Computed values

r2SCAN+rVV10 gives (Sc, Ta):Hf₀.₅Zr₀.₅O₂, antipolar orthorhombic Pbca, Sc/(all cations) = 3.12%, Ta/(all cations) = 3.12% (no applied stress, one SQS realization with cell contents Hf₁₅Zr₁₅ScTaO₆₄) an effective coordination number of Ta of 6.7, a mean bond length of Ta of 2.051 Å, an effective coordination number of O of 3.4 and a mean bond length of O of 2.135 Å.
r2SCAN+rVV10 predicts that perovskite SrTiO3 with 2 Ta for Ti and 1 Sr vacancy in 8 formula units (lowest arrangement found, stress-free, space group P2) (remark: not checked against measurements) has an effective coordination number of Ta of 6, a largest displacement of Ta from its ideal site of 0.06 Å, a mean bond length of Ti of 1.948 Å, a shortest bond of Ti of 1.835 Å, an effective coordination number of Ti of 5.8 and a largest displacement of Ti from its ideal site of 0.16 Å.
r2SCAN+rVV10 predicts that (In, Ta):Hf₀.₅Zr₀.₅O₂, antipolar orthorhombic Pbca, In/(all cations) = 6.25%, Ta/(all cations) = 6.25% (no applied stress, one SQS realization with cell contents Hf₁₄Zr₁₄In₂Ta₂O₆₄) has an effective coordination number of Ta of 6.8, a mean bond length of Ta of 2.051 Å, an effective coordination number of O of 3.4 and a mean bond length of O of 2.134 Å.
r2SCAN+rVV10 gives (Y, Ta) co-doped monoclinic Hf₀.₅Zr₀.₅O₂ (P21/c) with 6.25% Y and 6.25% Ta on the cation sites (coherent with the (001) plane of the polar phase at 0% biaxial strain, in its own most stable orientation, one SQS supercell (Hf₁₄Zr₁₄Y₂Ta₂O₆₄)) an effective coordination number of Ta of 6.6, a mean bond length of Ta of 2.045 Å, an effective coordination number of O of 3.4 and a mean bond length of O of 2.131 Å.
r2SCAN+rVV10 predicts that tetragonal (P42/nmc) ZrO2 with Ta on 3.12% of the cation sites and N on 1.56% of the anion sites (stress-free, one quasi-random Zr31TaO63N cell) has an effective coordination number of Ta of 4.5, a mean bond length of Ta of 1.958 Å, an effective coordination number of Zr of 6.7, a mean bond length of Zr of 2.155 Å, an effective coordination number of O of 3.3 and a mean bond length of O of 2.150 Å.
r2SCAN+rVV10 predicts that tetragonal ZrO₂ in P42/nmc with Ta at 12.5% of the cation sites and cation vacancies at 3.12% of the cation sites for charge neutrality (no applied stress, one SQS realization with cell contents Zr₂₇Ta₄O₆₄) (remark: the tetragonal cell is distorted, and is tetragonal only on average) has an effective coordination number of Ta of 5.7, a mean bond length of Ta of 1.988 Å, an effective coordination number of Zr of 6.6, a mean bond length of Zr of 2.149 Å, an effective coordination number of O of 3.1 and a mean bond length of O of 2.123 Å.
r2SCAN+rVV10 predicts that tetragonal (P42/nmc) Hf0.5Zr0.5O2 with Ta on 3.12% of the cation sites and N on 1.56% of the anion sites (stress-free, one quasi-random Zr16Hf15TaO63N cell) has an effective coordination number of Ta of 4.6, a mean bond length of Ta of 1.957 Å, an effective coordination number of Hf of 6.6, a mean bond length of Hf of 2.137 Å, an effective coordination number of Zr of 6.7 and a mean bond length of Zr of 2.156 Å.
r2SCAN+rVV10 predicts that tetragonal P42/nmc Hf₀.₅Zr₀.₅O₂ with La and Ta substituting 6.25% and 6.25% of the cations, respectively (no applied stress, one SQS realization with cell contents Hf₁₄Zr₁₄La₂Ta₂O₆₄) has an effective coordination number of Ta of 4.9, a mean bond length of Ta of 1.959 Å, an effective coordination number of O of 3.2 and a mean bond length of O of 2.141 Å.
r2SCAN+rVV10 predicts that the perovskite compound KTaO₃ (film orientation: (001), biaxial strain: -2%, SG: P4mm) (remark: not checked against measurements) has an effective coordination number of Ta of 5.7, a largest displacement of Ta from its ideal site of 0.12 Å and a largest displacement of O from its ideal site of 0.01 Å.
r2SCAN+rVV10 gives monoclinic (P21/c) Hf0.5Zr0.5O2 with Al on 6.25% of the cation sites and Ta on 6.25% of the cation sites (clamped to the polar phase's (001) plane at -2% biaxial strain, in its own lowest orientation, one quasi-random Hf14Zr14Al2Ta2O64 cell) an effective coordination number of Ta of 6.6, a mean bond length of Ta of 2.028 Å, an effective coordination number of O of 3.3 and a mean bond length of O of 2.095 Å.
r2SCAN+rVV10 gives Ta,N-codoped polar orthorhombic HfO₂ (Pca2₁) with Ta on 12.5% of cation sites and N on 6.25% of anion sites (no applied stress, one SQS realization with cell contents Hf₂₈Ta₄O₆₀N₄) an effective coordination number of Ta of 6.6, a mean bond length of Ta of 2.070 Å, an effective coordination number of Hf of 6.8, a mean bond length of Hf of 2.133 Å, an effective coordination number of O of 3.4 and a mean bond length of O of 2.124 Å.
r2SCAN+rVV10 predicts that (Y, Ta):Hf₀.₅Zr₀.₅O₂, antipolar orthorhombic Pbca, Y/(all cations) = 3.12%, Ta/(all cations) = 3.12% (no applied stress, one SQS realization with cell contents Hf₁₅Zr₁₅YTaO₆₄) has an effective coordination number of Ta of 6.7, a mean bond length of Ta of 2.051 Å, an effective coordination number of O of 3.4 and a mean bond length of O of 2.138 Å.
r2SCAN+rVV10 gives tetragonal P42/nmc Hf₀.₅Zr₀.₅O₂ with La and Ta substituting 6.25% and 6.25% of the cations, respectively (coherent with the (001) plane of the polar phase at 0% biaxial strain, in its own most stable orientation, one SQS supercell (Hf₁₄Zr₁₄La₂Ta₂O₆₄)) (remark: the tetragonal cell is distorted, and is tetragonal only on average) an effective coordination number of Ta of 5.2, a mean bond length of Ta of 1.967 Å, an effective coordination number of O of 3.1 and a mean bond length of O of 2.131 Å.
r2SCAN+rVV10 gives (Sc, Ta):Hf₀.₅Zr₀.₅O₂, antipolar orthorhombic Pbca, Sc/(all cations) = 12.5%, Ta/(all cations) = 12.5% (no applied stress, one SQS realization with cell contents Hf₁₂Zr₁₂Sc₄Ta₄O₆₄) an effective coordination number of Ta of 6.7, a mean bond length of Ta of 2.047 Å, an effective coordination number of O of 3.4 and a mean bond length of O of 2.123 Å.
r2SCAN+rVV10 predicts that Pb/Ta co-substituted anatase TiO₂ with 1 Pb and 2 Ta on the Ti sublattice per 8 f.u. (stress-free P2 structure, lowest-energy arrangement identified) (remark: not checked against measurements) has an effective coordination number of Ta of 5.9, a largest displacement of Ta from its ideal site of 0.28 Å, a mean bond length of Pb of 2.495 Å, a shortest bond of Pb of 2.438 Å, an effective coordination number of Pb of 5.9 and a largest displacement of Pb from its ideal site of 0.07 Å.
r2SCAN+rVV10 gives tetragonal P42/nmc Hf₀.₅Zr₀.₅O₂ with In and Ta substituting 3.12% and 3.12% of the cations, respectively (no applied stress, one SQS realization with cell contents Hf₁₅Zr₁₅InTaO₆₄) an effective coordination number of Ta of 5.0, a mean bond length of Ta of 1.970 Å, an effective coordination number of O of 3.2 and a mean bond length of O of 2.137 Å.
r2SCAN+rVV10 predicts that the perovskite compound NaTaO₃ ((001) film, -2% biaxial epitaxial strain, Pnma) (remark: not checked against measurements) has an effective coordination number of Ta of 6, a largest displacement of Ta from its ideal site of 0.00 Å and a largest displacement of O from its ideal site of 0.50 Å.
r2SCAN+rVV10 predicts that Gd- and Ta-codoped o-Hf₀.₅Zr₀.₅O₂ (Pca2₁), Gd at 3.12% and Ta at 3.12% of the cation sublattice (no applied stress, one SQS realization with cell contents Hf₁₅Zr₁₅GdTaO₆₄) has an effective coordination number of Ta of 6.6, a mean bond length of Ta of 2.046 Å, an effective coordination number of O of 3.4 and a mean bond length of O of 2.137 Å.
r2SCAN+rVV10 predicts that tetragonal P42/nmc ZrO₂ with Sr and Ta substituting 3.12% and 6.25% of the cations, respectively (no applied stress, one SQS realization with cell contents Zr₂₉Ta₂SrO₆₄) has an effective coordination number of Ta of 4.9, a mean bond length of Ta of 1.960 Å, an effective coordination number of Zr of 6.7, a mean bond length of Zr of 2.154 Å, an effective coordination number of Sr of 7.9 and a mean bond length of Sr of 2.423 Å.
r2SCAN+rVV10 gives anatase TiO2 with 2 Ta for Ti and 2 N for O in 8 formula units (lowest arrangement found, stress-free, space group P2221) (remark: not checked against measurements) an effective coordination number of Ta of 5.9, a largest displacement of Ta from its ideal site of 0.04 Å, a largest displacement of O from its ideal site of 0.09 Å and a largest displacement of N from its ideal site of 0.08 Å.
r2SCAN+rVV10 predicts that (Sc, Ta) co-doped monoclinic Hf₀.₅Zr₀.₅O₂ (P21/c) with 6.25% Sc and 6.25% Ta on the cation sites (no applied stress, one SQS realization with cell contents Hf₁₄Zr₁₄Sc₂Ta₂O₆₄) has an effective coordination number of Ta of 6.7, a mean bond length of Ta of 2.045 Å, an effective coordination number of O of 3.4 and a mean bond length of O of 2.127 Å.
r2SCAN+rVV10 predicts that tetragonal P42/nmc Hf₀.₅Zr₀.₅O₂ with Ga and Ta substituting 3.12% and 3.12% of the cations, respectively (no applied stress, one SQS realization with cell contents Hf₁₅Zr₁₅GaTaO₆₄) has an effective coordination number of Ta of 5.8, a mean bond length of Ta of 2.011 Å, an effective coordination number of O of 3.2 and a mean bond length of O of 2.123 Å.